Computed values

Compound & Space group & Functional & Remark & E$_{mix}$ (ref. AuGaTe$_{2}$ and AuInTe$_{2}$, both P1) [meV atom⁻¹] \\
\hline
Au$_{2}$GaInTe$_{4}$ & P1, No. 1 & LDA & doubtful: it includes the strain energy of another functional's geometry & -21.99 \\